Cd3Ga2O6 [R3m, No. 160] was studied in DFT (PBEsol), where its E_form equals -1.34 eV per atom.